Crystal	Case	Theory	Remark	net GPC (Co, 400 °C) [atoms/nm²]	net GPC (Si, 400 °C) [atoms/nm²]
thermal ALD of CoSi on Co/Si-terminated CoSi(100) using CoCl2 and then Si2H6	doses: 10 Pa for 2 s then 100 Pa for 10 s, with 5 s purges	a mean-field microkinetic model on optB88-vdW//rev-vdW-DF2 (worse than guessing on published processes)	this model missed its lab check; growth from the precursor alone may be false; some by-products' volatility is assumed; unlimited, CVD-like growth from an endless supply of gas, off the film's composition; the amount may depend on the film's assumed reach	35	70